Q: What does GGA-PBEsol give for GeRuSc (101̄0) (space group #189) (11.9 Å film) (remark: doubtful: it includes the strain energy of another functional's geometry)?
A: The surface energy γ is 2.16 J m-2.

Q: What does vdW-DF-C09 give for the (100) surface of LaCoSi (space group P4/nmm) (10.1 Å film) (remark: doubtful: it includes the strain energy of another functional's geometry)?
A: The surface energy γ is 1.55 J m-2.